Within rev-vdW-DF2, the elementary step P2* → 2 P* on RhAl(110) with mixed Al/Rh termination is found to have a P–P distance at the transition state (breaking bond) of 3.96 Å, a magnitude of the TS imaginary frequency with the slab atoms held fixed of 113 cm^-1, a net adsorbate charge at the transition state from Bader analysis of -1.60 e and a zero-point energy correction to the forward activation energy of -0.01 eV.